First-principles data

Li4Ca2MgSi2N6(11-1) surface (No. 12), Li-terminated, with LiCaN beneath, from the bulk band edges by r²SCAN => E_vac − E_VBM 3.81 eV
YHf2Sn (Cmcm), (110) surface, ending in Sn over Hf by r²SCAN => workfunction 4.36 eV
SrY2RhO6(11-1) surface (No. 14), O-terminated, with Y2O and O beneath by r²SCAN => out-of-plane displacement of outer oxygen atoms (positive away from the slab centre) -0.24 Å
CuAl0.233Sc0.767O2 (No. 194), random-alloy phase by r²SCAN => average Al–O bond length 1.95 Å, average Sc–O bond length 2.11 Å
Cu₂BeSnSe₄ (I-4), erbium substituting for copper, 2a site (0, 0, 0), most favorable growth conditions for the defect by r²SCAN with HSE06 band edges (remark: further charges may be stable) => formation energy for EF in the middle of the band gap 2.44 eV
Al7C3N3 (P63mc), (10-11) surface, ending in Al over AlC by r²SCAN => workfunction 3.92 eV
zircon-type lutetium vanadate(101) surface, Lu-terminated, with 2 O beneath, from the bulk band edges by r²SCAN => E_vac − E_CBM 3.03 eV
Al2S3 (I41/amd), Al vacancy, site 8e at 0 0.25 0.2, in the growth that favours it most by r²SCAN with HSE06 band edges (remark: further charges may be stable) => formation energy for EF in the middle of the band gap 1.11 eV
Gd0.5Ca0.5TiO3 (No. 62), random-alloy phase by r²SCAN+U => site-averaged size of the atomic-sphere spin moment on gadolinium 6.84 Bohr magnetons, site-averaged size of the atomic-sphere spin moment on titanium 0.35 Bohr magnetons
stannite-type Ag2FeSnS4 by r²SCAN => Fe–S nearest-neighbor distance 2.32 Å, Sn–S nearest-neighbor distance 2.44 Å, Ag–S nearest-neighbor distance 2.54 Å
Sr2GaSiP (No. 11), point defect Si(P) by r²SCAN+rVV10 with HSE06 band edges (remark: further charges may be stable) => N_unpaired (q = +1) 0.00, N_unpaired (q = 0) 1
Bi2Cu2O2TeS (P4mm), (101) surface, ending in S over Cu, from the bulk band edges by HSE => E_vac − E_CBM 4.54 eV
CuAu-I ordered InGaAs2 (No. 115), point defect As(i), in the growth that favours it most by r²SCAN+rVV10 with HSE06 band edges => formation energy for EF in the middle of the band gap 2.47 eV
magnesium metaniobate (No. 60), point defect N(O), site 8d at 0.24 0.38 0.42 by r²SCAN with HSE06 band edges (remark: further charges may be stable) => triple donor level (2+/3+) above Ev 1.64 eV, triple donor level (2+/3+) below Ec 3.56 eV, transition level (0/2+) above Ev 1.78 eV, transition level (0/2+) below Ec 3.42 eV, acceptor level (-/0) above Ev 2.10 eV, acceptor level (-/0) below Ec 3.09 eV
Fe5B2P(101) surface (No. 140), terminated by half a layer of P, with Fe beneath by r²SCAN => local moment on the iron atoms nearest the surface 2.76 Bohr magnetons
perovskite Ti3AlN, isolated Si impurity by r²SCAN (remark: it replaces Al) => ΔH_sol at saturation 1.05 eV, solute-induced volume change -2.9 Å³ per solute atom